Calculations on the initial uptake of bis(ethylcyclopentadienyl)ruthenium after the inhibitor butanal (100 Pa; a layer with a one-molecule gap in each cell wherever it stays) on clean Mo(110) vs. SiOCH modelled as methylated a-SiO2 with 2.8 Si-CH3/nm² and 1.4 OH/nm² (p_precursor = 10 Pa) with transition-state theory on r²SCAN+rVV10 (no better than guessing on published processes) (remark: this method missed its lab check on sticking probabilities; first steps on ideal surfaces, not a film's selectivity; one patch of a glass that a learned potential made; the slab may have a lower form; this approach missed its lab check on selectivity; uptake on Mo(110) may be too high; uptake on SiOCH may be too high) yield a log10 of the ratio of the uptake rate on Mo(110) to that on SiOCH at 250 °C of 3.5 and a log10 of the ratio of the uptake rate on Mo(110) to that on SiOCH at 350 °C of 2.1.